Calculations on CF2 adsorbed on Si0.5Ge0.5(100)-(2×1), with one Cl on each dimer atom (coverage 0.82 per nm², intact) with HSE06-D3//r2SCAN+rVV10 (remark: not checked against measurements; one random arrangement of the alloy; at best metastable, as a reacted form is lower in r2SCAN+rVV10) yield an E_ads (negative for stable adsorption) of -0.10 eV.

With ωB97M-V//r2SCAN+rVV10, we obtain for hexafluoroacetylacetone (enol) adsorbed on α-cristobalite SiO2(101) with 2.4 OSiMe3 and 2.4 OH per nm² (associative (non-dissociative) adsorption at 0.61 nm⁻²) (remark: not checked against measurements; distant slab atoms move, so it may depend on the cell's size; one of several forms of this termination; at best metastable, as a reacted form is lower in r2SCAN+rVV10) an E_ads (negative for stable adsorption) of -0.75 eV.

Calculations on SiF4 adsorbed on bare MgO(100) (coverage 0.71 per nm², intact) with RPBE-D3//r2SCAN+rVV10 (remark: not checked against measurements) yield an E_ads (negative for stable adsorption) of -1.35 eV.

Calculations on HBr adsorption on fluorinated monoclinic HfO2(001), bridging F coverage 7.6 nm⁻² (associative (non-dissociative) adsorption at 0.95 nm⁻²) with HSE06-D3//r2SCAN+rVV10 (remark: not checked against measurements; one of several forms of this termination; the surface is metastable, as it has a lower form; at best metastable, as a reacted form is lower in r2SCAN+rVV10) yield an E_ads (negative for stable adsorption) of -0.61 eV.